First-principles data

| Compound | Symmetry | Case | Method | Remark | Vacuum work function [eV] | experiment |
|---|---|---|---|---|---|---|
| ordered Ta₀.₂₅Nb₀.₇₅Ru | - | slab model of the (010) surface, thickness ≈ 12 Å, indices referred to the ordered cell, V substituted for the outermost Nb | PBEsol | - | 4.7 | - |
| ordered Ta₀.₅Nb₀.₅P (112̄0) | P6̄m2 | 6.6 Å thick layer | PBE | - | 4.1 | - |
| GeSiC (112̄0) | P3m1 | 9.9 Å thick layer | PBE | - | 4.2 | - |
| hcp Ru (101̄0) | - | 9.3 Å thick layer | r2SCAN | - | 4.7 | work function 4.6 eV (single crystal, (10-10) face, recommended from several methods) |
| ordered TaTe₁.₂₅S₀.₇₅ | - | atomically thin sheet | LDA | doubtful | 5.2 | - |
| TiSSe | - | atomically thin sheet | PBEsol | doubtful | 5.5 | - |
| MnP-type PtSi (010) | - | 7.3 Å thick layer | WC | - | 4.9 | PtSi (Pnma): work function 4.97 eV |
| NbPt2 | Immm | (010) surface, 7.9 Å film | PBEsol | - | 4.7 | - |
| marcasite-type RuSb₂ (010) | Pnnm | 10.0 Å thick layer | PBEsol | - | 4.7 | - |
| Fe3CoPdNi | Amm2 | (010) surface, 7.3 Å film | LDA | - | 4.6 | - |
| hexagonal MoP (112̄0) | - | 6.4 Å thick layer | PBEsol | - | 4.6 | - |
| CoAl₃ | - | slab model of the (111) surface, thickness: approx. 11 Å | PBE | - | 4.3 | - |
| WRh3 | P63/mmc | (0001) surface, 4.4 Å film | PBEsol | - | 5.1 | - |
| InSbTe3 | - | Cl substituting for Te (next to 3 In and 3 Sb) in a sheet, 1 in 12 | r2SCAN | - | 4.5 | - |
| Fe₂PCl | - | Si dopant on a P site in a sheet, x_Si = 11.1% | PBEsol | doubtful | 5.4 | - |
| ordered NiGe₀.₅Si₀.₅ (001) | P2₁ | 13.8 Å thick layer | PBE | - | 4.5 | - |